r²SCAN+rVV10 predicts that USe2Br in Cmcm has a mean Bader charge on uranium atoms of 1.99 e, a mean Bader charge on selenium atoms of -0.73 e and a mean Bader charge on bromine atoms of -0.53 e.
r²SCAN+rVV10 shifted to the HSE06 gap predicts that InAlCl4 in Pnma has a direct-transition absorption onset at α = 1 × 10⁴ cm⁻¹ of 5.17 eV, a calculated offset of the absorption onset above the band gap of 0.33 eV, a direct-transition absorption onset at α = 10 × 10⁴ cm⁻¹ of 5.30 eV, a direct-transition absorption coefficient α(589 nm) of 0.00 per μm and an ideal solar cell efficiency for a 0.5 μm thick absorber with direct absorption only of 0.0 %.